Calculated properties

With DFT-HSE06, we obtain for triclinic C21H13BF2N2S (P-1) a calculated smallest direct band-gap energy Eg,dir of 2.05 eV and a calculated band gap with SOC of 2.01 eV.
Calculations on cubic Nb6PdAu (Pm-3) with DFT-r2SCAN yield a mean Bader effective charge QB of Nb of 0.56 e, a mean Bader effective charge QB of Pd of -1.54 e and a mean Bader effective charge QB of Au of -1.82 e.
Calculations on Cs3TeF8 (I-42m) with DFT-r2SCAN yield a Te-projected spin moment magnitude from a calculation with spin-orbit coupling of 0.17 μ_B.
With r2SCAN shifted to the HSE06 gap, we obtain for LuRhO3 perovskite a direct absorption edge (α = 1 μm⁻¹) of 2.95 eV, a calculated blueshift of the absorption onset from the bandgap of 0.17 eV, a direct absorption edge (α = 10 μm⁻¹) of 3.22 eV, an α_dir(589 nm) of 0.00 per μm and an ideal solar cell efficiency η (thickness L = 0.5 μm, direct absorption) of 5.0 %.
Calculations on monoclinic RbTlSiS3 (C2/m) with r2SCAN+rVV10 yield an effective hole mass parallel to b of 0.54 mₑ, a hole eff. mass (17° from c) of 2.1 mₑ and a m* of holes at 17° from the normal to (100) of 2.8 mₑ.
Calculations on hexagonal BaCuAg (P-6m2) with DFT-r2SCAN yield a heat of formation of -0.1 eV/atom.
With DFT-r2SCAN, we obtain for Ti8Mo2Rh (C2/m) an Im ε_inter at ħω = 3 eV of 18 and an Im ε_inter at ħω = 5 eV of 9.9.
Calculations on CaLaMnMoO6 (Pc) with r2SCAN+U shifted to the HSE06 gap yield a refractive index extrapolated to infinite wavelength of 2.32, an ε∞ of 5.39, a refractive index at 589 nm of 2.56, an optical anisotropy Δn in the long-wavelength limit of 0.107, a Δn(589 nm) of 0.173 and a direct absorption edge (α = 1 μm⁻¹) of 1.91 eV.
With DFT-HSE06, we obtain for monoclinic K2OsBr4Cl2 (C2/m) a calculated energy band gap of 1.5 eV.
Calculations on monoclinic Co5Ir (C2/m) with DFT-r2SCAN yield a mean Bader atomic volume of cobalt of 10.7 Å3 and a mean Bader atomic volume of iridium of 17.0 Å3.
Calculations on Ti2SbS6 (C2/m) with r2SCAN+rVV10 yield a heat of formation of -1.1 eV/atom.
Calculations on Sc4Cu2ZnGa (R-3m) with DFT-r2SCAN yield a mean Bader atomic volume of scandium of 11.9 Å3, a mean Bader atomic volume of copper of 22.6 Å3, a mean Bader atomic volume of zinc of 23.8 Å3 and a mean Bader atomic volume of gallium of 26.3 Å3.
Calculations on Mg2Pd3Ag (P4/mmm) with DFT-r2SCAN yield a C11 of 153 GPa, a C12 of 81.0 GPa, a C13 of 111 GPa, a C33 of 123 GPa, a C44 of 71.7 GPa and a C66 of 59.4 GPa.
With DFT-r2SCAN, we obtain for rhombohedral Sr2CaBiO6 (R-3) a net spin moment of 0.1 μB per atom.
Calculations on triclinic SrMn2(PO4)2 (P-1) with r2SCAN+U yield a conduction-band effective mass of 0.56 mₑ.
With r2SCAN+U shifted to the HSE06 gap, we obtain for Li2MnIrO6 (C2) a calculated blueshift of the absorption onset from the bandgap of 0.17 eV, a direct absorption edge (α = 10 μm⁻¹) of 2.39 eV, an α_dir(589 nm) of 5.0 per μm and an ideal solar cell efficiency η (thickness L = 0.5 μm, direct absorption) of 19.1 %.